Simulation summary

crystal & symmetry & system & functional & remark & result \\
\hline
amorphous In-Ga-Zn oxide (In:Ga:Zn = 1:2:1) & - & Zn atom (neighbours O at 1.96, 2.03, 2.09 and 2.17 Å; nearest metal Ga at 2.93 Å), defect-free, quenched sample 5 & DFT (r2SCAN) & not checked against measurements; a learned potential made the glass & initial-state Zn 1s core-level shift (CLS) from the mean Zn binding energy in the defect-free film 0.60 eV \\
monoclinic HfO2 & - & Al-Ta pair (Al_Hf–Ta_Hf), charge -1, spin 1/2, about C1 symmetry, nucleus: Hf with 7 O at 2.05 to 2.29 Å, 3.24 Å from the atom with the most spin & DD-PBE0 on HSE06 geometries & - & N↑ − N↓ in the atom's Voronoi cell 0.038 electrons \\
hydroxyl-terminated hexagonal La2O3(0001) with a surface OH density of 10.0 nm⁻² & - & O atom (bonded to C, and to La of the surface; accepting an H bond from O) of intact adsorbed acetylacetone (enol), coverage 0.83 per nm² & HSE06 ΔSCF on r²SCAN+rVV10 geometries & its lab check passed, but had no case like this; one of several forms of this termination; the surface is metastable, as it has a lower form; the substrate's O line converged slowly; at best metastable, as a reacted form is lower; a bond of the surface opens; a little less sure, as it converged slowly & ΔEB(O 1s) relative to the substrate line 2.35 eV \\
gas-phase reaction Nb((CH3)3CN)(N(CH3)2)3 + CH3OH → Nb((CH3)3CNH)(N(CH3)2)3(CH3O) & - & - & transition-state theory with Eckart tunneling on PBE0-D3(BJ)//ωB97X-D3(BJ) & not checked against measurements; may be far slower at low pressure & log10 rate constant (cm3 molecule-1 s-1, 100 °C, high-P limit) -16.9; log10 rate constant (cm3 molecule-1 s-1, 200 °C, high-P limit) -16.5; log10 rate constant (cm3 molecule-1 s-1, 300 °C, high-P limit) -16.1; log10 rate constant (cm3 molecule-1 s-1, 400 °C, high-P limit) -15.9 \\
HfO2 (polar orthorhombic, No. 29) doped with Sc on 3.12% of cation sites and H on 1.56% of anion sites & - & stress-free, one quasi-random Hf31ScO63H cell, uniform polarization reversal with the polar and spacer layers swapping roles & HSE06 on r²SCAN+rVV10 geometries & not checked against measurements; may be too low, as this method's own top may lie elsewhere; another path to the same state is lower & energy barrier for polarization reversal 53.9 meV per formula unit \\
glassy As2Se3 & - & one NH3 molecule & r²SCAN on r²SCAN+rVV10 geometries & not checked against measurements; a learned potential made the glass; in some cells one of the path's saddles is unconfirmed, so the barrier may be too low, or a lower path may be missing, or counted from a lower form of the glass & activation energy for diffusion, from the most stable site to the top of the easiest path through the glass (median of 5 cells) 1.12 eV \\
intermetallic Al2Sc & Fd-3m & free-standing (100) slab, 0.69 nm thick,, 7 atomic layers, both faces Al-terminated, 300 K, current along the more conductive in-plane <110> axis & PBEsol on rescaled r²SCAN geometries & not checked against measurements; the relaxation wasn't fully converged; functionals differ widely on its moments & width-normalized ballistic conductance 4.04 G₀/nm; area-normalized ballistic conductance 0.454 ×10¹⁵ S/m²; ballistic conductance per area normalized to the bulk value 0.833; (σ/τ)/(σ/τ)_bulk at equal constant τ 0.580 \\
W_Si at the Σ11 (113)[1-10] symmetric tilt grain boundary in CaF2-type NiSi2 & - & one solute atom per 0.72 nm² & DFT-PBEsol & not checked against measurements; the cut leaves faces that lie above the crystal's plain ones & Rice-Wang change in work of separation per solute atom, solute at its most stable site on either fracture surface (negative if embrittling) 1.18 eV \\